Calculated properties

When orthorhombic Al2YInN4 in Pmm2, orthorhombic is calculated with HSE06@PBE, the calculated Eg^dir is 1.468 eV.

We ran DFT (PBEsol) on BaB6 in Pm-3m and found that its frequency of the lowest Γ-point optical mode (negative values denote imaginary frequencies) is 184.8 cm⁻¹.

When trigonal Ge5C7 in P3m1, trigonal (at 2 GPa) is calculated with GFN1-xTB (tight binding), the calculated bandgap is 0.00 eV.

We ran DFT (PBEsol) on tetragonal Zn2AuCo in P4/mmm, tetragonal and found that its net magnetic moment μ is 0.05 μB/atom.

When monoclinic Nb6As5P in C2, monoclinic is calculated with DFT (PBEsol), the calculated bandgap is 0.00 eV.

We ran r2SCAN meta-GGA on monoclinic Mn2Na7KO6 in C2/m, monoclinic and found that its net magnetic moment μ is 0.00 μB/atom.

When In2Ga3AlN6 in Cm (+1.5% biaxial strain in the (001) plane) is calculated with DFT (PBEsol), the cell volume per atom is 12.7 Å³ per atom.

When rhombohedral InB4Sb5 in R3m, rhombohedral is calculated with DFT-LDA (remark: doubtful), the density of electronic states g(E) within roughly 0.2 eV on either side of the Fermi level is 0.292 states/eV per atom.